DFT results

We ran r²SCAN on Ta substituting for Cd in ilmenite CdSnO3 (space group R-3) (1 in 8) and found that its computed widest gap near the Fermi level is 1.061 eV and its computed gap between filled and empty levels is 0.000 eV. Experimentally, undoped CdSnO3 (ilmenite, R-3) has a band gap of 3.07 eV.
When orthorhombic ordered Cd₀.₇₅Zn₀.₂₅S₀.₂₅Se₀.₇₅ (space group Amm2) is calculated with HSE06, the computed widest gap near the Fermi level is 1.737 eV and the computed gap between filled and empty levels is 1.737 eV.